Computed values

compound, system, functional, remark, maximum total EI cross section [Å²], energy of the electron-impact ionisation cross-section maximum [eV]
gaseous In(C5Me5)Me2, name: dimethyl(pentamethylcyclopentadienyl)indium, binary-encounter-Bethe (BEB) theory on Hartree-Fock orbitals with an ωB97M-V threshold, not checked against measurements, 34.8, 73
gaseous ZnH(OH), name: hydrido(hydroxo)zinc, binary-encounter-Bethe (BEB) theory on Hartree-Fock orbitals with an ωB97M-V threshold, not checked against measurements, 5.12, 90